First-principles data

B3LYP-D4/C-PCM predicts that the second transition state in the aqueous cleavage of the Si-Si bond of Si(OSiH3)3-SiH3 (a cluster model of silicon under its native oxide) by water (3 further explicit waters, in pure water, associative path; at this point: H transfer) has a Si-Si bond distance (bond to the leaving group) of 2.352 Å and an imaginary frequency magnitude of 449 cm^-1. r2SCAN meta-GGA predicts that polar o-HfO2 co-doped with cation-site Ta (6.25%) and anion-site N (3.12%) (no applied stress, one SQS realization with cell contents Hf30Ta2O62N2) (remark: not checked against measurements) has a tr(ε_∞)/3 of 4.87.